Crystal, Case, Method, Remark, Result
"He–Os pair (neutral atoms, isolated)", "spin-polarized (unrestricted), lowest state found", scalar-relativistic r2SCAN, -, net number of unpaired spins (2.6 Å apart) 4; net number of unpaired spins (2.8 Å apart) 4; net number of unpaired spins (3 Å apart) 4
gas-phase ion-pair formation e⁻ + GeHMe2Cl → GeMe2Cl⁺ + H⁻ + e⁻, -, B2GP-PLYP-D3(BJ)//ωB97X-D3(BJ), not checked against measurements, thermochemical threshold energy at 0 K 9.85 eV
overall reaction MoCl5(g) + (5/4) CH3OH(g) = Mo(s) + (5/4) CO(g) + 5 HCl(g), -, r2SCAN+rVV10//rev-vdW-DF2, "this method missed its lab check, putting depositions too far uphill", electronic reaction energy 3.01 eV; reaction free energy with each gas at 1 bar (200 °C) -0.02 eV; reaction free energy with each gas at 1 bar (300 °C) -0.54 eV; reaction free energy with each gas at 1 bar (400 °C) -1.06 eV
"originally adsorbate-free Ge(100) with buckled dimer rows in p(2×2) order, with 0.8 HBr nm⁻² added by adsorption", "reaction HBr(g) → HBr(surface, split or whole), cell area 1.28 nm²", r2SCAN+rVV10, this method missed its lab check on metals, mean reaction energy (from zero up to this coverage) -2.14 eV
rearranged form of amorphous SiO2 with F, "one impact of a neutral 50 eV Ar atom, incident along the normal, aimed at a point 0.1 Å from the middle of the widest gap between the top atoms, on a line that passes 1.84 Å from F 0.5 Å below the top and 1.56 Å from O 1.2 Å below the top, slab at 0 K, at the moment of the greatest force on the projectile", r2SCAN molecular dynamics, "one trajectory, not a mean; a learned potential made the glass", "force on the projectile 31.8 eV/Å; distance from the projectile to the nearest O atom 1.58 Å; depth of the projectile (below the host's highest atom, negative above it) 3.35 Å; kinetic energy of the projectile 17.63 eV"
single N adatom on a freestanding 1T-SnS2 monolayer, -, rev-vdW-DF2, the same atoms are lower as another defect; such values missed their lab check, transition level above valence band (+2/+1) -0.40 eV; transition level below conduction band (+2/+1) 1.89 eV; transition level relative to the vacuum level (+2/+1) -7.35 eV; transition level above valence band (+1/0) 0.50 eV; transition level below conduction band (+1/0) 0.98 eV; transition level relative to the vacuum level (+1/0) -6.44 eV
Ga vacancy near the interface of Al2O3 on GaN(0001), "depth 4.2 Å in GaN, interface 2 = N-polar (000-1) GaN meeting Al2O3, 4 N nearest neighbours", DFT-HSE06, one site in one model; this method missed its lab check, isotropic N-14 hyperfine coupling of the atom with the most spin (charge state -2) 38.9 MHz
gas-phase dissociation NiCl2(SMe2) → NiCl2 + Me2S, -, B2GP-PLYP-D3(BJ)//ωB97X-D3(BJ), not checked against measurements, bond dissociation energy at 0 K 1.17 eV